First-principles data

GGA-PBEsol gives HfTi3Se8 in Cm a volume of 22.6 Å³ per atom.
Experiment gives ZrSiO4 (zircon, I41/amd) a density of 4.69 g/cm³ (298 K). GGA-PBE gives zirconium(IV) silicate in Imm2 a lattice constant a of 5.902 Å, a lattice constant b of 10.04 Å, a lattice constant c of 9.846 Å, a density of 2.087 g/cm³, a mean distance to the nearest neighbour of 1.714 Å and a shortest distance from Si to its first shell of neighbours of 1.628 Å.